DFT results

Q: What does Boltzmann equation in PET-MAD, on a structure that the potential relaxed and DFT didn't give for CuSiO₃ (Pmma, #51) (temperature: 300)?
A: The mean lattice thermal conductivity at 300 K by the Boltzmann equation in a learned potential is 7.52 W/(m K), the mean lattice thermal conductivity with one isotope of each element at 300 K by the Boltzmann equation in a learned potential is 7.56 W/(m K), the share of the lattice thermal conductivity that is tunnelling between modes at 300 K by the Boltzmann equation in a learned potential is 3.65 %, the share of the heat-carrying phonons' scattering that is by four-phonon collisions at 300 K by the Boltzmann equation in a learned potential is 11.9 % and the free path beyond which half of the heat is carried at 300 K by the Boltzmann equation in a learned potential is 10.9 nm.

Task: estimate the r²SCAN result for WO₃ (R3c, #161).
Answer: density 7.13 g/cm³, energy above competing phases 10 meV/atom and cohesive energy 6.43 eV/atom
In experiments on WO3 (P21/c), the density is 7.16 g/cm³ and the cohesive energy is 2439.8 kJ/mol (standard enthalpy of atomisation at 298 K).

Q: What does perturbation theory (r2SCAN) give for Pb2TeS (Pmn21) (temperature: 900, bands: hse06, carriers: holes, doping: 19)?
A: The electronic permittivity, as AMSET was given it is 16.8.

Task: estimate the HSE06 result for Ga₅Al₁₀Sb₈As₇ (C2, #5).
Answer: calculated least direct gap 1.80 eV

Task: estimate the r²SCAN result for the Rb₃Ag(101) surface (P2₁/m, #11).
Answer: work function 1.94 eV

Task: estimate the HSE06 result for CsInWO₄BrCl (C2/m, #12).
Answer: formation energy -1.91 eV per atom

Q: What does r²SCAN give for NaGaAlSnAs3 (R3m)?
A: The density is 4.24 g/cm³ and the cohesive energy is 3.22 eV/atom.

Q: What does Boltzmann equation in the hybrid HSE06 give for SnWMo₂O₈ (P1̄, #2) (remark: without scattering by spins)?
A: The ratio of the best direction's lattice thermal conductivity to the worst's at 300 K by the Boltzmann equation in HSE06 is 1.37, the lattice thermal conductivity in its worst direction at 300 K by the Boltzmann equation in HSE06 is 17.63 W/(m K) and the mean lattice thermal conductivity in HSE06 at 300 K is 21.0 W/(m K).